Task: estimate the LAK result for a neutral missing lanthanum atom ($\mathrm{v_{La}}$) in LaMn$_{2}$Al$_{2}$C (P4/mmm, no. 123) (24-atom supercell).
Answer: DOS near E$_{F}$ (about ±0.4 eV) 0.493 states/eV per atom, spin polarization near the Fermi level 8.60 % and maximum spin magnetic moment on a single atom 2.900 μB